Simulation summary

S1 Se3 W2 (No. 187) / r²SCAN+D4 / conduction-band density of states effective mass 2.49 m0 / minimum CB to CB+1 separation ΔE_min around the CBM 0.00 eV / electron effective mass in the lightest direction 0.56 m0 / largest principal value of the conduction-band effective mass tensor 4.89 m0 / energy separation to the next conduction band at the CBM 0.40 eV / m*_DOS,h 1.18 m0
Al1 O6 Sb1 Sr2 (No. 164) / r2SCAN meta-GGA / conduction-band density of states effective mass 0.41 m0 / electron effective mass in the lightest direction 0.41 m0 / largest principal value of the conduction-band effective mass tensor 0.46 m0 / energy separation to the next conduction band at the CBM 0.77 eV / m*_DOS,h 1.52 m0 / effective hole mass m_h* along the direction of smallest mass 1.23 m0
cubic BaTiO3 / r2SCAN meta-GGA / conduction-band density of states effective mass 2.555 m0 / electron effective mass in the lightest direction 0.72 m0 / largest principal value of the conduction-band effective mass tensor 0.72 m0 / energy separation to the next conduction band at the CBM 0.00 eV / m*_DOS,h 6.658 m0 / effective hole mass m_h* along the direction of smallest mass 1.942 m0; vs experiment: BaTiO3 (P4mm): electron mass = 6.5 m_e
Lu2CCl2 (P3m1) / r²SCAN+rVV10 / conduction-band density of states effective mass 3.49 m0 / electron effective mass in the lightest direction 0.43 m0 / energy separation to the next conduction band at the CBM 3.18 eV / m*_DOS,h 10.50 m0 / effective hole mass m_h* along the direction of smallest mass 1.68 m0 / splitting between the top two valence bands at the VBM 0.00 eV
TlPb2Nb3O10 (P3m1) / r2SCAN meta-GGA / conduction-band density of states effective mass 0.92 m0 / electron effective mass in the lightest direction 0.57 m0 / largest principal value of the conduction-band effective mass tensor 10.74 m0 / energy separation to the next conduction band at the CBM 0.42 eV / m*_DOS,h 14.18 m0 / effective hole mass m_h* along the direction of smallest mass 28.20 m0
LiSnN (R-3m) / r²SCAN+rVV10 / conduction-band density of states effective mass 1.32 m0 / electron effective mass in the lightest direction 0.40 m0 / largest principal value of the conduction-band effective mass tensor 0.60 m0 / energy separation to the next conduction band at the CBM 0.88 eV / m*_DOS,h 15.43 m0 / effective hole mass m_h* along the direction of smallest mass 0.59 m0
Tl2ZrS3 (P21/m) / r2SCAN meta-GGA / conduction-band density of states effective mass 2.93 m0 / electron effective mass in the lightest direction 0.51 m0 / largest principal value of the conduction-band effective mass tensor 26.81 m0 / energy separation to the next conduction band at the CBM 0.24 eV / m*_DOS,h 0.65 m0 / effective hole mass m_h* along the direction of smallest mass 0.19 m0
Cu1 Lu1 S1 Se1 (No. 11) / r²SCAN+D4 / conduction-band density of states effective mass 1.84 m0 / minimum CB to CB+1 separation ΔE_min around the CBM 0.15 eV / electron effective mass in the lightest direction 0.28 m0 / largest principal value of the conduction-band effective mass tensor 5.27 m0 / energy separation to the next conduction band at the CBM 0.32 eV / m*_DOS,h 0.89 m0